Computed values

[SCAN] Mn4ZnGaC2 (P-6m2): calculated VBM–CBM gap = 0.00 eV
[GGA-PBEsol] Ba2Ag4Sn3P (P-4m2), +3% shear strain between [110] and [001]: calculated VBM–CBM gap = 0.00 eV
[Hartree-Fock] BiSb₃S₂Se₂Te₂ (Pm): calculated VBM–CBM gap = 4.84 eV
[LDA] C18H8N4O2 (C2/m), at 1 GPa: calculated VBM–CBM gap = 0.98 eV
[HSE] CuPN2 (I-42d): calculated VBM–CBM gap = 3.36 eV
[HSE] InYBi₂O₆ (Pc), +2.4% (001) biaxial strain: calculated VBM–CBM gap = 4.13 eV
[HSEsol] ordered Cd₀.₅Zn₀.₅Se₀.₂₅Te₀.₇₅ (Amm2): calculated VBM–CBM gap = 1.20 eV
[HSE06+D3] ZrS₂I₂ (P-1), +0.5% (001) biaxial strain: calculated VBM–CBM gap = 2.14 eV
[WC] SnSrO₃ (Imma), at 5 gigapascals: calculated VBM–CBM gap = 1.84 eV; vs experiment: SnSrO3 (Pnma) at ambient pressure: band gap = 4.16 eV
[HSE] CuNbO3 (P21/c), +2% biaxial strain in the (001) plane: calculated VBM–CBM gap = 1.98 eV; vs experiment: unstrained CuNbO3 (C2/m): band gap = 2.0 eV (approximate value)
[r²SCAN] GaIn₃BN₅ (R3m): calculated VBM–CBM gap = 0.37 eV
[HSE12s] MgV5O12 (C2), +1% uniaxial strain along [100]: calculated VBM–CBM gap = 1.73 eV
[AM05] W₅P₄ (I4/m): calculated VBM–CBM gap = 0.00 eV
[rev-vdW-DF2] ordered Mg₁.₅Zn₀.₅SnO₃ (P4mm), at 3 gigapascals: calculated VBM–CBM gap = 1.45 eV
[r²SCAN] Au₇PtZr (Imm2): calculated VBM–CBM gap = 0.00 eV
[TM] PtTiSe₃Te (Cm), at 1.5 gigapascals: calculated VBM–CBM gap = 0.00 eV
[GGA-PBEsol] GaYO₃ (R3c): calculated VBM–CBM gap = 3.79 eV
[HSE] NiCo₃Fe₃ (I4mm), +2.4% (110) biaxial strain, out-of-plane dimension fixed: calculated VBM–CBM gap = 0.00 eV
[HSE] ordered Y₃Sc₀.₅In₀.₅N₄ (P2/m), +1.6% strain applied along the [100] axis: calculated VBM–CBM gap = 1.47 eV
[GGA-PBEsol] La₂P (I4/mmm), -2.25% (001) biaxial strain, out-of-plane dimension fixed: calculated VBM–CBM gap = 0.00 eV
[HSEsol] TiZr₂Ge₆ (C222): calculated VBM–CBM gap = 0.00 eV
[rev-vdW-DF2] Ga2O3 (Pbca): calculated VBM–CBM gap = 2.54 eV; vs experiment: Ga2O3 (C2/m): band gap = 4.9 eV (direct)
[HSE06+D3(BJ)] AsO2 (Pmna), at 1.5 GPa: calculated VBM–CBM gap = 0.00 eV
[HSE] Ga₂Ca₃O₆ (I4/mmm), +2% [100] uniaxial strain, lateral dimensions fixed: calculated VBM–CBM gap = 3.13 eV
[HSE] In₃AuNd (I4mm): calculated VBM–CBM gap = 0.00 eV
[M06-SX] 2H-BaNiO3 (P63/mmc), -1% biaxial strain in the (0001) plane: calculated VBM–CBM gap = 3.73 eV
[OFR2] Pb₂Au₅Ca (Immm): calculated VBM–CBM gap = 0.00 eV
[evGW0@r2SCAN] RbPbBr3 (R-3c): calculated VBM–CBM gap = 3.73 eV
[HSE] Sc4C3 (I-43d): calculated VBM–CBM gap = 1.04 eV
[r²SCAN] PbTe (P6₃/mmc), +2% [0001] uniaxial strain, lateral dimensions fixed: calculated VBM–CBM gap = 0.48 eV; vs experiment: unstrained PbTe (rock salt, Fm-3m): band gap = 0.31 eV (300 K)
[revTPSS] Hg₄BeMgS₆ (Cm): calculated VBM–CBM gap = 0.86 eV
[GGA-PBEsol] ordered PbS₀.₂Se₀.₄Te₀.₄ (R-3m), R-3m chemical order, 29% hetero-pairs: calculated VBM–CBM gap = 0.35 eV